{"compound": "thermal ALD of Ir on Ir(111) from IrH(PF3)4, then O2, then NH3", "system": "doses: 10 Pa for 2 s then 100 Pa for 10 s then 100 Pa for 10 s, with 5 s purges", "method": "a mean-field microkinetic model on r²SCAN+rVV10//rev-vdW-DF2 (worse than guessing on published processes)", "remark": "this model missed its lab check; the window has gaps", "lower bound of the atomic layer deposition temperature window, scanned over 50–400 °C [°C]": 50}
{"compound": "Rh(C₂H₄)₂(acac)/H₂ thermal ALD process for Rh on Rh(211)", "system": "doses: 10 Pa for 2 s then 100 Pa for 10 s, with 5 s purges, acac: acetylacetonate", "method": "a mean-field microkinetic model on r²SCAN+rVV10//rev-vdW-DF2 (worse than guessing on published processes)", "remark": "this model missed its lab check; every site acts as a step edge in the model; the model has no sink for the precursor's carbon, so any that stays limits growth; saturation is unsure, as dense layers rebuild the surface; the slab's lower magnetic state isn't used; the window has gaps", "lower bound of the atomic layer deposition temperature window, scanned over 50–400 °C [°C]": 75}
{"compound": "two-step ruthenium thermal ALD on a Ru(0001) substrate with a Ru(CH₂CHCH₂)₂(COD)–H₂O pulse sequence", "system": "doses: 10 Pa for 2 s then 100 Pa for 10 s, with 5 s purges, cod: 1,5-cyclooctadiene", "method": "a mean-field microkinetic model on rev-vdW-DF2 (worse than guessing on published processes)", "remark": "this model missed its lab check; the model has no sink for the precursor's carbon, so any that stays limits growth; rests on which adsorbates are assumed to crowd each other; the precursor may go on decomposing, so the real window may end far lower; the film may be impure", "lower bound of the atomic layer deposition temperature window, scanned over 50–400 °C [°C]": 350}
{"compound": "thermal ALD of Mo on Mo(110) from MoH2(EtCp)2, then O3, then H2", "system": "doses: 10 Pa for 2 s then 100 Pa for 10 s then 100 Pa for 10 s, with 5 s purges", "method": "a mean-field microkinetic model on r²SCAN+rVV10//rev-vdW-DF2 (worse than guessing on published processes)", "remark": "this model missed its lab check; the precursor already loosens a ligand as it lands; the model has no sink for the precursor's carbon, so any that stays limits growth; saturation is unsure, as dense layers rebuild the surface", "lower bound of the atomic layer deposition temperature window, scanned over 50–400 °C [°C]": 275}